Simulation summary

When gaseous TaCl2(OH) (name: dichloro(hydroxo)tantalum) is calculated with binary-encounter-Bethe (BEB) theory on G0W0 levels//ωB97X-D3(BJ) (remark: not checked against measurements; a ground state's spin is unsure; spin-contaminated), the total electron impact ionisation cross-section at 8 eV is 0.298 Å², the total electron impact ionisation cross-section at 10 eV is 0.924 Å², the total electron impact ionisation cross-section at 12 eV is 1.45 Å², the total electron impact ionisation cross-section at 15 eV is 3.31 Å², the total electron impact ionisation cross-section at 20 eV is 6.64 Å² and the total electron impact ionisation cross-section at 30 eV is 10.8 Å².
When gaseous GeH2(NCMe) (name: (acetonitrile)dihydridogermanium) is calculated with binary-encounter-Bethe (BEB) theory on G0W0 levels//ωB97X-D3(BJ) (remark: not checked against measurements), the total electron impact ionisation cross-section at 8 eV is 0.111 Å², the total electron impact ionisation cross-section at 10 eV is 0.928 Å², the total electron impact ionisation cross-section at 12 eV is 1.98 Å², the total electron impact ionisation cross-section at 15 eV is 3.48 Å², the total electron impact ionisation cross-section at 20 eV is 6.00 Å² and the total electron impact ionisation cross-section at 30 eV is 9.38 Å².
When gaseous AlMe(NEt2) (name: (diethylamido)(methyl)aluminium) is calculated with binary-encounter-Bethe (BEB) theory on G0W0 levels//ωB97X-D3(BJ) (remark: not checked against measurements), the total electron impact ionisation cross-section at 8 eV is 0.118 Å², the total electron impact ionisation cross-section at 10 eV is 0.798 Å², the total electron impact ionisation cross-section at 12 eV is 1.64 Å², the total electron impact ionisation cross-section at 15 eV is 3.95 Å², the total electron impact ionisation cross-section at 20 eV is 8.85 Å² and the total electron impact ionisation cross-section at 30 eV is 15.6 Å².
When gaseous Pt(CO)2(PMe3) (name: dicarbonyl(trimethylphosphine)platinum) is calculated with binary-encounter-Bethe (BEB) theory on Hartree-Fock orbitals with an ωB97M-V threshold (remark: not checked against measurements), the total electron impact ionisation cross-section at 8 eV is 0.0516 Å², the total electron impact ionisation cross-section at 10 eV is 0.541 Å², the total electron impact ionisation cross-section at 12 eV is 1.47 Å², the total electron impact ionisation cross-section at 15 eV is 3.30 Å², the total electron impact ionisation cross-section at 20 eV is 7.67 Å² and the total electron impact ionisation cross-section at 30 eV is 15.0 Å².
We ran binary-encounter-Bethe (BEB) theory on G0W0 levels//ωB97X-D3(BJ) on gaseous Cu(nacnac)(CO) (name: carbonyl(N,N'-dimethyl-2,4-pentanediiminato)copper) (remark: not checked against measurements) and found that its total electron impact ionisation cross-section at 8 eV is 0.303 Å², its total electron impact ionisation cross-section at 10 eV is 1.12 Å², its total electron impact ionisation cross-section at 12 eV is 2.25 Å², its total electron impact ionisation cross-section at 15 eV is 4.68 Å², its total electron impact ionisation cross-section at 20 eV is 10.6 Å² and its total electron impact ionisation cross-section at 30 eV is 19.6 Å².
When gaseous Ga(allyl)2 (name: bis(allyl)gallium) is calculated with binary-encounter-Bethe (BEB) theory on G0W0 levels//ωB97X-D3(BJ) (remark: not checked against measurements), the total electron impact ionisation cross-section at 8 eV is 0.184 Å², the total electron impact ionisation cross-section at 10 eV is 0.874 Å², the total electron impact ionisation cross-section at 12 eV is 1.93 Å², the total electron impact ionisation cross-section at 15 eV is 4.18 Å², the total electron impact ionisation cross-section at 20 eV is 8.59 Å² and the total electron impact ionisation cross-section at 30 eV is 14.7 Å².
We ran binary-encounter-Bethe (BEB) theory on G0W0 levels//ωB97X-D3(BJ) on gaseous ZrBr (name: zirconium monobromide) (remark: not checked against measurements; a ground state's spin is unsure) and found that its total electron impact ionisation cross-section at 8 eV is 0.588 Å², its total electron impact ionisation cross-section at 10 eV is 1.67 Å², its total electron impact ionisation cross-section at 12 eV is 3.20 Å², its total electron impact ionisation cross-section at 15 eV is 5.50 Å², its total electron impact ionisation cross-section at 20 eV is 8.09 Å² and its total electron impact ionisation cross-section at 30 eV is 10.6 Å².
We ran binary-encounter-Bethe (BEB) theory on G0W0 levels//ωB97X-D3(BJ) on gaseous SiMe2(nBu) (name: butyldimethylsilicon) (remark: not checked against measurements) and found that its total electron impact ionisation cross-section at 8 eV is 0.117 Å², its total electron impact ionisation cross-section at 10 eV is 0.496 Å², its total electron impact ionisation cross-section at 12 eV is 1.16 Å², its total electron impact ionisation cross-section at 15 eV is 3.49 Å², its total electron impact ionisation cross-section at 20 eV is 8.79 Å² and its total electron impact ionisation cross-section at 30 eV is 16.1 Å².
When gaseous Fe(CO)3(NCMe) (name: (acetonitrile)tricarbonyliron) is calculated with binary-encounter-Bethe (BEB) theory on G0W0 levels//ωB97X-D3(BJ) (remark: not checked against measurements), the total electron impact ionisation cross-section at 8 eV is 0.294 Å², the total electron impact ionisation cross-section at 10 eV is 1.02 Å², the total electron impact ionisation cross-section at 12 eV is 1.68 Å², the total electron impact ionisation cross-section at 15 eV is 2.79 Å², the total electron impact ionisation cross-section at 20 eV is 6.53 Å² and the total electron impact ionisation cross-section at 30 eV is 12.7 Å².
When gaseous Fe(CO)4(NH3) (name: amminetetracarbonyliron) is calculated with binary-encounter-Bethe (BEB) theory on G0W0 levels//ωB97X-D3(BJ) (remark: not checked against measurements), the total electron impact ionisation cross-section at 8 eV is 0.116 Å², the total electron impact ionisation cross-section at 10 eV is 0.695 Å², the total electron impact ionisation cross-section at 12 eV is 1.31 Å², the total electron impact ionisation cross-section at 15 eV is 2.29 Å², the total electron impact ionisation cross-section at 20 eV is 5.67 Å² and the total electron impact ionisation cross-section at 30 eV is 11.6 Å².
When gaseous BaMe2 (name: dimethylbarium) is calculated with binary-encounter-Bethe (BEB) theory on G0W0 levels//ωB97X-D3(BJ) (remark: not checked against measurements; too low, as an outer core shell is left out), the total electron impact ionisation cross-section at 8 eV is 0.874 Å², the total electron impact ionisation cross-section at 10 eV is 2.34 Å², the total electron impact ionisation cross-section at 12 eV is 3.71 Å², the total electron impact ionisation cross-section at 15 eV is 6.33 Å², the total electron impact ionisation cross-section at 20 eV is 9.46 Å² and the total electron impact ionisation cross-section at 30 eV is 12.9 Å².
When gaseous [Al(NMe2)3]2 (name: tris(dimethylamido)aluminium dimer) is calculated with binary-encounter-Bethe (BEB) theory on G0W0 levels//ωB97X-D3(BJ) (remark: not checked against measurements), the total electron impact ionisation cross-section at 8 eV is 0.124 Å², the total electron impact ionisation cross-section at 10 eV is 1.76 Å², the total electron impact ionisation cross-section at 12 eV is 3.94 Å², the total electron impact ionisation cross-section at 15 eV is 9.51 Å², the total electron impact ionisation cross-section at 20 eV is 22.4 Å² and the total electron impact ionisation cross-section at 30 eV is 41.0 Å².